Calculated properties

Calculations on monoclinic RuFe<sub>2</sub>CrNb<sub>2</sub> (space group C2/m) with PBEsol+SOC yield a net magnetic moment μ of 0.17 Bohr magnetons per atom.
Calculations on a rhombohedral CuAg<sub>2</sub>Co(11-20) slab (space group R3m) (5.4 Å thin film) with HSE yield a net magnetic moment μ of 0.53 Bohr magnetons per atom.
With GGA-PBEsol, we obtain for trigonal Al<sub>2</sub>AgCo (space group P-3m1) a net magnetic moment μ of 0.16 Bohr magnetons per atom.
Calculations on monoclinic CrInScF<sub>6</sub> (space group C2) with r2SCAN+rVV10 yield a net magnetic moment μ of 0.44 Bohr magnetons per atom.
With HSE, we obtain for orthorhombic CoAlIr<sub>4</sub>Pt<sub>6</sub> (space group Amm2) (remark: not the ground state) a net magnetic moment μ of 0.60 Bohr magnetons per atom.
With GGA-PBEsol, we obtain for rhombohedral TiInTl<sub>2</sub>Cl<sub>6</sub> (space group R-3) a net magnetic moment μ of 0.10 Bohr magnetons per atom.
With r²SCAN, we obtain for the (110) surface of HfTiFeIr (space group F-43m) (4.4 Å film) (remark: doubtful) a net magnetic moment μ of 0.19 Bohr magnetons per atom.
Calculations on monoclinic MnS<sub>6</sub>F<sub>2</sub> (space group C2/m) with LDA (remark: not the ground state) yield a net magnetic moment μ of 0.56 Bohr magnetons per atom.